| Formula | Space group | System | Method | Remark | Result | experimental value |
|---|---|---|---|---|---|---|
| Sn₃Si₅ | R3m, no. 160 | - | GFN1-xTB (tight binding) | - | volume 25.2 Å3/atom | - |
| Ce₂O₂S | P3̄m1, no. 164 | - | PBEsol+SOC | - | electronic DOS in a window of about ±0.2 eV centered on the Fermi energy 2.094 states/eV per atom; maximum local spin moment 0.802 Bohr magnetons; largest magnitude of the atomic orbital moment μL 0.659 Bohr magnetons | - |
| D022 Ni₃Ta | I4/mmm, no. 139 | (001) biaxial strain, ε = -2.4% | EAM (force field) | - | energy relative to the unstrained structure 14.38 meV atom⁻¹; avg. in-plane stress (+ = tension) -8.312 GPa | - |
| ZrScLu₂P₄ | P2/m, no. 10 | - | optB88-vdW | - | theoretical band-gap energy 0.00 eV | - |
| Al₃Ag₂CuS₆ | C2, no. 5 | - | DFT (PBEsol) | doubtful | mean high-frequency relative permittivity 6.452; long-wavelength refractive index n∞ averaged over polarisation directions 2.540 | - |
| GaIn₄AsSb₄ | Imm2, no. 44 | (001) biaxial strain, ε = -2.4% | optPBE-vdW | - | energy relative to the unstrained structure 7.397 meV atom⁻¹; avg. in-plane stress (+ = tension) -1.454 GPa | - |
| AgTeO₃ | P2₁/m, no. 11 | - | DFT (PBEsol) | - | heat of formation -0.73 eV/atom | - |
| Zn₄FeMn | P4/mmm, no. 123 | uniaxial [100] strain of +1.6% | DFT-LDA | - | theoretical band-gap energy 0.00 eV | - |
| In₃HfN₄ | Pm3̄m, no. 221 | - | DFT-LDA | - | heat of formation -0.43 eV/atom | - |
| MoTi₄HfN₆ | P4/mmm, no. 123 | - | optB88-vdW | - | electronic DOS in a window of about ±0.4 eV centered on the Fermi energy 0.495 states/eV per atom | - |
| AuLaSe₂ | Pnnm, no. 58 | - | DFT (PBEsol) | - | volume 27.3 Å3/atom | - |
| NiSn₃N | Cmcm, no. 63 | - | optPBE-vdW | - | electronic DOS in a window of about ±0.2 eV centered on the Fermi energy 0.421 states/eV per atom | - |
| MgCu2SiSeTe3 | Cm | +1.5% biaxial strain in the (001) plane | hybrid DFT (HSE06) | - | lowest Γ-point phonon frequency excluding acoustic modes (imaginary reported as negative) 52.86 cm^-1 | - |
| Pb₅S₄Se | R3m, no. 160 | - | MACE-MPA-0 (machine-learned potential) | - | lowest Γ-point phonon frequency excluding acoustic modes (imaginary reported as negative) 29.51 cm^-1 | - |
| HfTaZrSi6 | P2 | - | DFT (PBEsol) | - | volume 15.4 Å3/atom | - |
| Ba3TiSe5 | I4/mcm | - | DFT (PBEsol) | without LO-TO splitting | highest phonon wavenumber at q = 0 (without LO–TO splitting) 370 cm^-1 | - |
| Al₃InAsSb₃ | Amm2, no. 38 | - | DFT-LDA | - | theoretical band-gap energy 0.26 eV | - |
| PtCuW₂ | P4/mmm, no. 123 | - | DFT (r2SCAN) | - | lowest Γ-point phonon frequency excluding acoustic modes (imaginary reported as negative) 104.1 cm^-1; phonon-induced electrical resistivity parallel to the basal plane at 300 K 21.69 μΩ·cm; phonon-limited resistivity along the c axis at 300 K 24.76 μΩ·cm; electron-phonon mass enhancement parameter λ 0.806; electron MFP at 300 K 4.060 nm | - |
| Al₅RuTi₂ | Cmmm, no. 65 | - | PET-MAD-S 1.6 (machine-learned potential) | - | lowest Γ-point phonon frequency excluding acoustic modes (imaginary reported as negative) 113.6 cm^-1 | - |
| In2GaAlTe4 | C2 | - | DFT-LDA | doubtful: it includes the strain energy of another functional's geometry | heat of formation -0.18 eV/atom | - |
| MoVW₂ | Fm3̄m, no. 225 | in the Nb₂VMo lattice | MACE-MPA-0 (machine-learned potential) | - | lowest Γ-point phonon frequency excluding acoustic modes (imaginary reported as negative) 140.1 cm^-1 | - |
| Ga₂NSb | Pmc2₁, no. 26 | uniaxial [100] strain of +1.2% | PET-OMat-S (machine-learned potential) | without LO-TO splitting | highest phonon wavenumber at q = 0 (without LO–TO splitting) 505 cm^-1 | - |
| GaRu₂Nb | Fm3̄m, no. 225 | in the VRu₂Ga lattice | DFT (r2SCAN) | - | average nearest-neighbor distance 2.587 Å; mean Nb-site bond distance (CN = 8) 2.587 Å | - |
| CdBa₂O₃ | P3̄m1, no. 164 | - | DFT (PBEsol) | - | VRH shear modulus G 15.96 GPa; Young's modulus (Voigt–Reuss–Hill average) 45.26 GPa; polycrystalline Poisson's ratio ν (Hill average) 0.417; polycrystalline longitudinal elastic wave velocity vl 4.066 km/s; transverse acoustic velocity vT in polycrystalline form 1.530 km/s; Debye temperature from elastic constants 198.5 K | - |
| In₂AlPd₉ | Immm, no. 71 | (001) biaxial strain, ε = +2.4% | r2SCAN+SOC | - | electronic DOS in a window of about ±0.4 eV centered on the Fermi energy 0.489 states/eV per atom | - |
| CuAuMg₂ | Fm3̄m, no. 225 | - | DFT (PBEsol) | - | elastic constant C44 64.63 GPa; free-carrier plasma energy averaged over all directions 8.272 eV; bulk resistivity × MFP, directional mean 9.028 10⁻¹⁶ Ω m²; polycrystalline Poisson's ratio ν (Hill average) 0.332 | - |
| MgCa₂Se₃ | P3̄m1, no. 164 | - | vdW-DF3-opt2 | - | heat of formation -1.83 eV/atom | - |
| CdMg₂C₃N₆ | C2/m, no. 12 | - | AM05 | doubtful: it includes the strain energy of another functional's geometry | heat of formation -0.36 eV/atom | - |
| wurtzite BP | P63mc | -1.6% uniaxial strain along [11-20] | PBEsol on HSE06 bands+SOC | - | hole mobility along the stress direction at 300 K 5733 cm2/V·s | unstrained BP (F-43m): hole mobility 70 cm²/(V s) (300 K) |
| BeCN₂ | I4̄m2, no. 119 | uniaxial [001] strain of +2% | DFT (r2SCAN) | - | lowest Γ-point phonon frequency excluding acoustic modes (imaginary reported as negative) 361.9 cm^-1; lattice contribution to the thermal conductivity normal to the c axis at 300 K 69.33 W/m·K | - |
| Ga₂IrSc | Cmcm, no. 63 | pressure: 1.5 GPa | DFT (PBEsol) | - | theoretical band-gap energy 0.00 eV | - |
| Cd5Al3 | P4/mmm | - | PET-OMat-S (machine-learned potential) | - | elastic constant C11 52.02 GPa; elastic constant C12 52.64 GPa; elastic constant C13 45.92 GPa; elastic constant C33 47.87 GPa; elastic constant C44 -1.35 GPa | - |